DFT results

VMoGe₄ (C2/m, monoclinic) by BEEF-vdW → ΔHf -0.09 eV/atom
Pb₆S₅Se (P3̄m1, trigonal) by HSE03 → computed VBM–CBM gap 0.73 eV